DFT results

| Crystal | Theory | Remark | Minimum energy thermochemically required for the reaction at 0 K [eV] |
|---|---|---|---|
| electron-impact ion-pair formation from gas-phase ZrCl4 giving ZrCl3⁺ and Cl⁻ | PBE0-D3(BJ)//ωB97X-D3(BJ) | not checked against measurements | 9.16 |
| electron-impact dissociative attachment of RhCl(NH2) gas forming Rh(NH2) and Cl⁻ | B2GP-PLYP-D3(BJ)//ωB97X-D3(BJ) | not checked against measurements; a ground state's spin is unsure | -0.08 |
| gas-phase dissociative ionization e⁻ + Ti(NHMe)(OMe)3 → Ti(NHMe)(OMe)2 + OCH3⁺ (rearranged) + 2 e⁻ | ωB97M-V//ωB97X-D3(BJ) | not checked against measurements | 11.07 |
| gas-phase dissociative electron attachment e⁻ + SiCpMe2 → SiMe2 + Cp⁻ | ωB97M-V//ωB97X-D3(BJ) | not checked against measurements | 0.07 |